Calculated properties

1. W in Pm-3n: r2SCAN electronic density of states near the Fermi level (within about 0.4 eV) 0.357 states/eV per atom
2. (100)-oriented Cs3PtO4 surface in I4/mmm, 10.1 Å film: PBEsol electronic density of states near the Fermi level (within about 0.2 eV) 1.443 states/eV per atom
3. LaAuAs in P3m1, neutral As_Au center, 27-atom cell: HSE06 (remark: doubtful: a reported test of magnetic order or of stability may not show what is said of it) electronic density of states near the Fermi level (within about 0.4 eV) 0.305 states/eV per atom
4. (100)-oriented K2CuNbS4 surface in Fddd, 4.1 Å film: PBEsol specific surface energy 1.10 J/m^2
5. (100)-oriented In2Te surface in C2/m, 12.5 Å film: mBEEF (remark: doubtful: it includes the strain energy of another functional's geometry) specific surface energy 0.21 J/m^2
6. AlB2P3 in P63mc, Ge_B center (site 2 of 2), 1 in 16: PBEsol ΔE_sub 1.49 eV
7. Ga7P4Sb3 in Cm, As_Sb center (site 1 of 3), 1 in 9: PBEsol computed occupied-unoccupied gap 0.000 eV
8. Ti2PdAl8 in P4/mmm: TM electronic density of states near the Fermi level (within about 0.4 eV) 0.486 states/eV per atom
9. anti-CdI2-type Ti2O in P-3m1, H_O center, 1 in 9: PBEsol ΔE_sub 4.70 eV
10. Au6Ag5Ge in C2/m, (010) surface, 13.0 Å film: r2SCAN work function Φ 4.55 eV
11. VOF2 in Imm2, sheet, 1 layer: HSE06+D3 maximum local spin moment 1.076 μB
12. (001)-oriented perovskite NaCoF3 surface, 10.7 Å film: HSE06 (remark: not the ground state) specific surface energy 0.52 J/m^2
13. LaCoGe2, thin (001)-oriented layer, about 8 Å thick: HSE06 work function Φ 4.06 eV
14. Ga5PSb4 in Imm2: r2SCAN directionally averaged hole effective mass (harmonic mean) 0.070 mₑ
15. In4Al3PAs6 in R3m, neutral In_i center, 42-atom cell, from the pure elements: r2SCAN+D3(BJ)-ATM (remark: doubtful: it includes the strain energy of another functional's geometry) formation energy E_f 3.49 eV
16. (001)-oriented Sc2SbSe surface in Pnma, 13.4 Å film: r2SCAN specific surface energy 1.34 J/m^2